First-principles data

## Si: silicon with 1 C and 2 N added, and 1 Si removed, structure fbf3cd
r2SCAN results
E$_{rel}$ (start = 0): -4.18 eV